According to r²SCAN, YNiPdSn in F-43m has a nearest neighbours (Ni–Sn) of 2.86 Å, a nearest neighbours (Pd–Sn) of 2.86 Å and a nearest neighbours (Y–Ni) of 2.86 Å.
At the r²SCAN level, In3MoHf4 in No. 123 shows a states at the Fermi level of 0.69 per eV per atom.
According to r2SCAN+rVV10, SnP2Se3S3 in No. 146 has an electron density of states mass of 0.37 m_e, an effective density of conduction states at 300 K of 5.8e+18 per cm³, a distance to the next conduction band of 1.97 eV, a hole mass of 0.85 m_e, a hole density of states mass of 3.6 m_e and an effective density of valence states at 300 K of 1.7e+20 per cm³.
At the r²SCAN level, GaIn10Mg4 in No. 87 shows an electrons per atom (filled shells, In 5s) of 1.3, a band centre from the Fermi level (filled shells, In 5s) of -5.17 eV, an electrons per atom (filled shells, In 5p) of 2.2, a band centre from the Fermi level (filled shells, In 5p) of -2.88 eV, an electrons per atom (filled shells, Ga 4s) of 1.1 and a band centre from the Fermi level (filled shells, Ga 4s) of -6.45 eV.